DFT results

VWS3Se [R3m], in the unit cell of NbWS3Se by vdW-DF2 -> net magnetic moment μ 0.2 μ_B/atom
Ca2Ga2O5 [Ima2] by r²SCAN -> calculated electronic band gap 2.9 eV
LiCoN [Pmn21], +3% biaxial strain in the (010) plane by r²SCAN -> largest Li–ligand distance in the first coordination shell 2.018 angstrom, out-of-plane strain ε⊥ for the (010) orientation -2.459 %
MnTe [R-3m] by r²SCAN+rVV10 -> net magnetic moment μ 0.0 μ_B/atom
InAsS3Se [P1], in the unit cell of InPS3Se by GGA-PBEsol -> compression modulus 25 GPa
wurtzite-kesterite Ag2ZnSiS4 by PBEsol+D3(BJ) -> calculated Eg^dir 1.711 eV; vs expt.: band gap = 3.28 eV (monoclinic, direct)
MgPbSeTe [Pmm2] by GW (G₀W₀@PBE) -> calculated electronic band gap 0.4 eV
AuNiCo6In4 [P3m1] by vdW-DF2 (remark: doubtful: it includes the strain energy of another functional's geometry) -> E_f 0.3 eV/atom